First-principles data

With r²SCAN, we obtain for an O atom (bonded to 1 In, 1 Ga and 1 Zn; 2.93 Å from the defect) at interstitial H (charge -1; as H on metal; nearest metals In at 1.8 Å, Zn at 2.0 Å, Ga at 2.9 Å, Ga at 3.0 Å and Ga at 3.2 Å) in amorphous InGaZnO4 (remark: not checked against measurements; a learned potential made the glass; usually not the lowest form at this charge; includes a lasting rearrangement of the glass; without the cell's charged background, about 0.2 eV higher per unit of positive charge; with the core hole its sign may differ) an initial-state O 1s binding-energy shift (relative to its element's mean in the defect-free film) of -0.56 eV and an initial-state O 1s binding-energy shift (relative to the same atom without the defect) of 0.01 eV.